tetragonal LiBiO2 (lithium bismuth oxide) (P4mm, no. 99) (under biaxial strain of +3% in the (100) plane) was studied in PBE+D3(BJ), where its ε_s equals 19.